* LuCuAs2 (space group P4/nmm, no. 129), (100) face, film 9.5 angstroms in thickness: r²SCAN+SOC average DOS within approximately ±0.2 eV of the Fermi level 0.320 states/eV per atom
* CaMgAuIn (space group Cmc2_1, no. 36), (010) face, film 5.2 angstroms in thickness: DFT (PBEsol) average DOS within approximately ±0.2 eV of the Fermi level 0.727 states/eV per atom